First-principles data

compound, case, functional, remark, result
amorphous SiO2 with 1.4 free OH per nm², "etch step (*O)3Si(OH) + HF(g) → (*O)2SiF(OH) + *OH (HF breaking the Si-O back bond, with a neighbouring group of the surface as the proton's relay), at the Si that starts bonded to O at 1.62, O at 1.64, O at 1.64 and O at 1.66 Å, whose 1.64 Å bond breaks, 1.45 nm² cell", HSE06-D3(BJ)//r²SCAN+rVV10, "one patch of a glass that a learned potential made; one site of one small amorphous model; other bonds change too; the product has a lower form; the surface is metastable, as it has a lower form", "calculated HOMO–LUMO gap of the thin slab with the reaction products adsorbed, including surface states 6.76 eV"
"(Gd, Nb)-codoped t-HfO2 (P42/nmc) with dopants on 6.25% and 6.25% of cation sites, respectively", "zero stress, one Hf28Gd2Nb2O64 special quasirandom structure (SQS)", r²SCAN+rVV10, "the tetragonal cell is distorted, and is tetragonal only on average", "Z*(Gd), mean 4.06 e; Z*(Hf), mean 5.28 e; Z*(Nb), mean 5.97 e; Z*(O), mean -2.62 e"